The vacancy-H pair (V(Al)–H(i)) in θ-aluminium oxide (C2/m) (charge +1, spin 3/2, on the Al site with 4 O at a mean 1.77 Å, about Cs symmetry, nucleus: O with 2 Al at 1.91 Å, with the most spin) was studied in r2SCAN on HSE06 geometries (remark: in a test radical the isotropic part was over 25% off the all-electron value), where its ¹⁷O isotropic hyperfine coupling constant equals -34.2 MHz and its anisotropic ¹⁷O hyperfine coupling constant b (A∥ = a + 2b) equals -42.9 MHz.